{"formula": "PtMn2Nb", "sg": "P4/mmm", "xc": "r2SCAN meta-GGA", "mean Bader atomic volume of niobium [Å³]": 15.0, "mean Bader atomic volume of manganese [Å³]": 11.9, "mean Bader atomic volume of platinum [Å³]": 21.3}
{"formula": "BaLi4N2", "sg": "I4_1/amd", "xc": "r2SCAN meta-GGA", "electron effective mass [mₑ]": 0.35}